{"formula": "ZrTiSb2Br2", "case": "sheet, lattice parameters set to ZrTiAs2Br2 values", "xc": "LDA", "remark": "doubtful", "density of electronic states g(E) within roughly 0.2 eV on either side of the Fermi level [states/eV per atom]": 0.525}
{"formula": "tetragonal HfSi4C3Ge2", "sg": "I-4m2, no. 119", "case": "-1% uniaxial strain parallel to [001]", "xc": "LDA", "density of electronic states g(E) within roughly 0.2 eV on either side of the Fermi level [states/eV per atom]": 0.286}
{"formula": "trigonal SnSi2Ge3", "sg": "P3m1, no. 156", "case": "under 3 GPa", "xc": "PBE", "density of electronic states g(E) within roughly 0.2 eV on either side of the Fermi level [states/eV per atom]": 0.052}
{"formula": "trigonal TiNb3Al2C2", "sg": "P3m1, no. 156", "xc": "LDA", "density of electronic states g(E) within roughly 0.2 eV on either side of the Fermi level [states/eV per atom]": 0.378}